* (111) face of bare rhodium, ordered monolayer of the carboxylic acid C5H10O2 (R-COOH → RCOO* + ½ H2, R = butyl): BEEF-vdW on rev-vdW-DF2 geometries (remark: not checked against measurements; a small difference, which magnifies errors) differential reaction energy per molecule from 4.02 to 4.60 molecules/nm² (negative = favorable) -0.4 eV, differential reaction energy per molecule from 4.60 to 5.36 molecules/nm² (negative = favorable) -0.4 eV
* 4H-SiC(0001) with one OH on every top-layer Si atom, ordered monolayer of the silanetriol C12H25F3O3Si (O-H* + R-Si(OH)3 → O-Si(OH)2R* + H2O, R = 12,12,12-trifluorododecyl): r²SCAN+rVV10 on rev-vdW-DF2 geometries (remark: not checked against measurements; on the hexagonally stacked one of this polytype's two terraces; the silanes aren't cross-linked; a small difference, which magnifies errors) differential reaction energy per molecule from 3.49 to 4.07 molecules/nm² (negative = favorable) -1.5 eV, differential reaction energy per molecule from 4.07 to 4.88 molecules/nm² (negative = favorable) 2.9 eV
* bare Ir(111), ordered monolayer of the carboxylic acid C12H22O2 (R-COOH → RCOO* + ½ H2, R = undec-10-enyl): BEEF-vdW on rev-vdW-DF2 geometries (remark: not checked against measurements; a thicker slab probably binds a little more strongly; a small difference, which magnifies errors) differential reaction energy per molecule from 3.93 to 4.49 molecules/nm² (negative = favorable) -0.4 eV, differential reaction energy per molecule from 4.49 to 5.24 molecules/nm² (negative = favorable) -0.6 eV
* bare tetragonal SrTiO3(001), SrO-ended, ordered monolayer of the alcohol C8H18O (R-OH → RO* + H*, R = octyl, H* on a surface anion): r²SCAN+rVV10 on rev-vdW-DF2 geometries (remark: not checked against measurements; a small difference, which magnifies errors) differential reaction energy per molecule from 3.30 to 4.95 molecules/nm² (negative = favorable) -1.8 eV
* (0001) face of bare titanium, ordered monolayer of the carboxylic acid C5H10O2 (R-COOH → RCOO* + ½ H2, R = butyl): BEEF-vdW on rev-vdW-DF2 geometries (remark: not checked against measurements; r2SCAN+rVV10's magnetism here may be an artefact; a small difference, which magnifies errors; at one density or more, a carboxylate has bent over, and binds through its carbon too; at one density or more, without spin, though the layer may be magnetic) differential reaction energy per molecule from 3.85 to 4.49 molecules/nm² (negative = favorable) -4.2 eV, differential reaction energy per molecule from 4.49 to 5.39 molecules/nm² (negative = favorable) -1.6 eV
* clean NiAl(110), ordered monolayer of the thiol C11H24S (R-SH → RS* + ½ H2, R = undecyl): BEEF-vdW on rev-vdW-DF2 geometries (remark: not checked against measurements; a small difference, which magnifies errors) differential reaction energy per molecule from 3.46 to 4.33 molecules/nm² (negative = favorable) -0.4 eV
* (111) face of bare aluminum, ordered monolayer of the alkyne C20H38 (R-C≡CH → RCC* + ½ H2, R = octadecyl): optB88-vdW on rev-vdW-DF2 geometries (remark: not checked against measurements; a thicker slab binds a little more weakly; a small difference, which magnifies errors) differential reaction energy per molecule from 3.63 to 4.15 molecules/nm² (negative = favorable) -3.0 eV, differential reaction energy per molecule from 4.15 to 4.84 molecules/nm² (negative = favorable) -2.1 eV
* bare WC(0001), ending in W, ordered monolayer of the amine C4H11N (R-NH2 → RNH2*, R = butyl): BEEF-vdW on rev-vdW-DF2 geometries (remark: not checked against measurements; a small difference, which magnifies errors) differential reaction energy per molecule from 3.90 to 4.55 molecules/nm² (negative = favorable) -1.0 eV, differential reaction energy per molecule from 4.55 to 5.47 molecules/nm² (negative = favorable) -0.1 eV
* clean AlN(10-10), ordered monolayer of the phosphonic acid C11H25O4P (R-PO(OH)2 → RPO3H* + H*, R = 11-hydroxyundecyl, H* on a surface anion): optB88-vdW on rev-vdW-DF2 geometries (remark: not checked against measurements; a small difference, which magnifies errors; at one density or more, protons moved, so the layer isn't quite the equation's product) differential reaction energy per molecule from 2.59 to 3.24 molecules/nm² (negative = favorable) -8.0 eV
* pristine anatase TiO2(101), ordered monolayer of the carboxylic acid C12H24O3 (R-COOH → RCOO* + H*, R = 11-hydroxyundecyl, H* on a surface anion): r²SCAN+rVV10 on rev-vdW-DF2 geometries (remark: not checked against measurements; a small difference, which magnifies errors) differential reaction energy per molecule from 2.58 to 3.45 molecules/nm² (negative = favorable) -2.0 eV, differential reaction energy per molecule from 3.45 to 5.17 molecules/nm² (negative = favorable) -2.5 eV
* (0001) face of bare cobalt, ordered monolayer of the alkyne C8H6 (R-C≡CH → RCC* + ½ H2, R = phenyl): rev-vdW-DF2 (remark: not checked against measurements; a small difference, which magnifies errors) differential reaction energy per molecule from 3.17 to 3.81 molecules/nm² (negative = favorable) -2.3 eV, differential reaction energy per molecule from 3.81 to 4.76 molecules/nm² (negative = favorable) -2.2 eV
* bare Pt(111), ordered monolayer of the phosphonic acid C11H23O3P (R-PO(OH)2 → RPO3H* + ½ H2, R = undec-10-enyl): r²SCAN+rVV10 on rev-vdW-DF2 geometries (remark: not checked against measurements; a small difference, which magnifies errors) differential reaction energy per molecule from 3.75 to 4.28 molecules/nm² (negative = favorable) -1.7 eV
* clean hexagonal La2O3(0001), ordered monolayer of the carboxylic acid C5H10O2 (R-COOH → RCOO* + H*, R = butyl, H* on a surface anion): optB88-vdW on rev-vdW-DF2 geometries (remark: not checked against measurements; a small difference, which magnifies errors; at one density or more, includes a rearrangement of the surface) differential reaction energy per molecule from 2.99 to 3.74 molecules/nm² (negative = favorable) -2.8 eV, differential reaction energy per molecule from 3.74 to 4.99 molecules/nm² (negative = favorable) -1.9 eV
* bare monoclinic ZrO2(001), ordered monolayer of the thiol C4H10S (R-SH → RS* + H*, R = butyl, H* on a surface anion): BEEF-vdW on rev-vdW-DF2 geometries (remark: not checked against measurements; the surface may rebuild to a lower form; a small difference, which magnifies errors) differential reaction energy per molecule from 2.48 to 3.73 molecules/nm² (negative = favorable) -0.3 eV
* (111) face of bare copper, ordered monolayer of the carboxylic acid C8H8O2 (R-COOH → RCOO* + ½ H2, R = benzyl): r²SCAN+rVV10 on rev-vdW-DF2 geometries (remark: not checked against measurements; a small difference, which magnifies errors) differential reaction energy per molecule from 3.64 to 4.55 molecules/nm² (negative = favorable) -1.4 eV, differential reaction energy per molecule from 4.55 to 5.21 molecules/nm² (negative = favorable) 1.3 eV
* HfO2(001) (monoclinic, clean surface), ordered monolayer of the phosphonic acid C6H6F9O3P (R-PO(OH)2 → RPO3H* + H*, R = 1H,1H,2H,2H-perfluorohexyl, H* on a surface anion): BEEF-vdW on rev-vdW-DF2 geometries (remark: not checked against measurements; the surface may rebuild to a lower form; a small difference, which magnifies errors; at one density or more, protons moved, so the layer isn't quite the equation's product; at one density or more, includes a rearrangement of the surface) differential reaction energy per molecule from 1.90 to 2.53 molecules/nm² (negative = favorable) -2.0 eV, differential reaction energy per molecule from 2.53 to 3.79 molecules/nm² (negative = favorable) -2.8 eV
* uncoated rutile-phase SnO2(110), ordered monolayer of the phosphonic acid C4H11O3P (R-PO(OH)2 → RPO3H* + H*, R = butyl, H* on a surface anion): BEEF-vdW on rev-vdW-DF2 geometries (remark: not checked against measurements; sensitive to the slab's thickness; a small difference, which magnifies errors; at one density or more, a proton has passed between the heads, so the equation gives their average form; at one density or more, protons moved, so the layer isn't quite the equation's product) differential reaction energy per molecule from 2.33 to 3.11 molecules/nm² (negative = favorable) -1.9 eV
* bare W2N(001) crystallizing in the tetragonal β-Mo2N type, ordered monolayer of the thiol C4H10S (R-SH → RS* + ½ H2, R = butyl): r²SCAN+rVV10 on rev-vdW-DF2 geometries (remark: not checked against measurements; the uncoated surface has a lower, rebuilt form; a small difference, which magnifies errors) differential reaction energy per molecule from 3.64 to 5.46 molecules/nm² (negative = favorable) -2.7 eV
* clean MgO(100), ordered monolayer of the carboxylic acid C5H10O2 (R-COOH → RCOO* + H*, R = butyl, H* on a surface anion): BEEF-vdW on rev-vdW-DF2 geometries (remark: not checked against measurements; a small difference, which magnifies errors) differential reaction energy per molecule from 3.25 to 3.79 molecules/nm² (negative = favorable) -1.2 eV, differential reaction energy per molecule from 3.79 to 4.55 molecules/nm² (negative = favorable) -1.9 eV
* H-passivated Si(110) surface with one H per top-layer Si, ordered monolayer of the alkene C10H20 (Si-H* + R-CH=CH2 → Si-CH2CH2R*, R = octyl): optB88-vdW on rev-vdW-DF2 geometries (remark: not checked against measurements; a small difference, which magnifies errors) differential reaction energy per molecule from 3.19 to 4.79 molecules/nm² (negative = favorable) -2.2 eV
* clean RuAl(110), ordered monolayer of the thiol C12H26S (R-SH → RS* + ½ H2, R = dodecyl): BEEF-vdW on rev-vdW-DF2 geometries (remark: not checked against measurements; r2SCAN+rVV10's magnetism here may be an artefact; a small difference, which magnifies errors) differential reaction energy per molecule from 3.19 to 3.99 molecules/nm² (negative = favorable) -3.2 eV, differential reaction energy per molecule from 3.99 to 5.32 molecules/nm² (negative = favorable) -1.2 eV
* bare ZrN(100), ordered monolayer of the carboxylic acid C11H5F17O2 (R-COOH → RCOO* + ½ H2, R = 1H,1H,2H,2H-perfluorodecyl): optB88-vdW on rev-vdW-DF2 geometries (remark: not checked against measurements; a small difference, which magnifies errors) differential reaction energy per molecule from 2.73 to 3.18 molecules/nm² (negative = favorable) -4.2 eV, differential reaction energy per molecule from 3.18 to 3.82 molecules/nm² (negative = favorable) -4.3 eV
* (111) face of bare nickel, ordered monolayer of the alcohol C8H18O (R-OH → RO* + ½ H2, R = octyl): rev-vdW-DF2 (remark: not checked against measurements; a small difference, which magnifies errors) differential reaction energy per molecule from 3.85 to 4.81 molecules/nm² (negative = favorable) -1.0 eV, differential reaction energy per molecule from 4.81 to 5.50 molecules/nm² (negative = favorable) 0.0 eV
* bare β-Mo2N(001), ordered monolayer of the amine C8H19N (R-NH2 → RNH2*, R = octyl): BEEF-vdW on rev-vdW-DF2 geometries (remark: not checked against measurements; r2SCAN+rVV10's magnetism here may be an artefact; the uncoated surface has a lower, rebuilt form; a small difference, which magnifies errors) differential reaction energy per molecule from 3.69 to 5.54 molecules/nm² (negative = favorable) -0.9 eV